DFT results

Task: estimate the HSE06 result for an O vacancy with 2 N in place of 2 O beside it near the interface of amorphous HfO2 on amorphous In3GaZn2O8 (0.5 Å into the amorphous In3GaZn2O8 from interface 1) (remark: one site in one model; a lower structure may be missing; involves a charge at which two N have bonded as N2 or its anion; the defect moves or rebonds away from this site; not checked against measurements).
Answer: energy of the passivating reaction with atom exchange against N2 and O2 molecules (negative when exothermic), Fermi level mid-gap in amorphous In3GaZn2O8 2.83 eV

Task: estimate the HSE06 result for a near-interface O vacancy with 2 N substituted for 2 O beside it, for amorphous HfO2 on amorphous In2O3 (distance from interface 1 into the amorphous In2O3: 2.4 Å) (remark: one site in one model; a lower structure may be missing; the defect moves or rebonds away from this site; an unsure charge correction; not checked against measurements).
Answer: energy of the passivating reaction with atom exchange against N2 and O2 molecules (negative when exothermic), Fermi level mid-gap in amorphous In2O3 3.78 eV